Simulation summary

r²SCAN+rVV10 run on SrYAuSe3 [No. 63] finished: me* along a = 0.38 m_e, electron effective mass me* along the b direction = 0.58 m_e, me*[001] = 0.63 m_e
r2SCAN run on Ba3MgIn [No. 63] finished: elastic constant C44 = 10.1 GPa, elastic constant C55 = 8.8 GPa, elastic constant C66 = 10.0 GPa